Computed values

B2GP-PLYP-D3(BJ)//ωB97X-D3(BJ) gives the gas-phase dissociative ionization e⁻ + HfMe3 → HfMe2 + CH3⁺ + 2 e⁻ (remark: not checked against measurements; the spin-orbit correction may lower a closed shell slightly too much) a thermochemical onset at 0 K of 12.82 eV.
PBE0-D3(BJ)//ωB97X-D3(BJ) predicts that the gas-phase dissociative ionization e⁻ + TeH(tBu) → Te(tBu) + H⁺ + 2 e⁻ (remark: not checked against measurements) has a thermochemical onset at 0 K of 16.30 eV.